Calculated properties

## SrCaAg3 (010) surface [Cmcm], 13.9 Å thick film
DFT-r2SCAN results
mean distance to the nearest neighbour: 2.953 Å
distance between the film's outermost nuclei: 11.61 Å
shortest distance between two atoms: 2.740 Å

## SrMgZn2F8 (010) surface [Cmmm], 10.6 Å thick film
DFT-HSE06 results
surface energy: 0.39 J/m²

## As2SSe2 [P-1], neutral point defect Li_i, 50-atom cell, μi = μi(pure element)
PBEsol+D3(BJ) results
remark: doubtful: it includes the strain energy of another functional's geometry
defect formation energy: -1.92 eV

## Nb4InTe4Se4 [F-43m]
DFT-HSE06 results
remark: doubtful: it includes the strain energy of another functional's geometry
energy of formation: -0.76 eV per atom

## Ti3Cr3Si2 [R32]
MACE-MPA-0 (machine-learned potential) results
energy of formation: -0.46 eV per atom

## tetragonal zinc orthotitanate, point defect Mo_Ti, substituted fraction x = 1/4
DD-r²SCANH results
remark: doubtful
calculated widest gap near the Fermi level: 2.385 eV
experiment: undoped Zn2TiO4 (cubic inverse spinel, Fd-3m): optical gap = 3.56 eV (direct Tauc plot, phase assigned within multiphase powder, diffuse reflectance Tauc plot)

## W2Mo, film, in (101) orientation,, ~12 Å thick ({310} of the parent cubic lattice), outermost W replaced by Ta
DFT-HSE06 results
work function: 3.87 eV

## ScTiP (100) surface [P4/nmm], 13.0 Å thick film
DFT-HSE06 results
calculated band gap: 0.00 eV

## Fe3As (0001) surface [P6_3/mmc], 4.2 Å thick film
DFT (LDA) results
density of states within about 0.2 eV of the Fermi level: 1.416 states/eV per atom
spin polarisation near the Fermi level: -54.94 %
largest spin moment on one atom: 2.676 μB

## W2Cr (001) surface [Cmcm], 8.7 Å thick film
DFT-PBEsol results
surface energy: 3.47 J/m²

## Ta2VO6 (010) surface [C2/m], 3.7 Å thick film
r²SCAN+rVV10 results
electron affinity: 3.56 eV

## Sc4RhZnGa2 [R-3m], neutral point defect Ga_Zn, periodic cell with 32 atoms
DFT-r2SCAN results
mean outward shift of the defect site's first shell of neighbours: 0.015 Å
largest shift of a host atom: 0.040 Å